[RPBE//rev-vdW-DF2] the reaction CNCNC* → CNC* + CN* on Ni(111): E_a from the adsorbed reactant = 0.67 eV
[PBE0-D3(BJ)/SMD//B3LYP-D4 with 12 explicit outer waters] aqueous half-reaction [Cu(C4H4O6)(H2O)3] + e⁻ ⇌ [Cu(C4H4O6)(H2O)2]⁻ + H2O, ligand, in any protonation state: L-tartrate (remark: the method's mean absolute error on like measurements is 0.19 V): standard half-cell reduction potential versus SHE = -0.06 V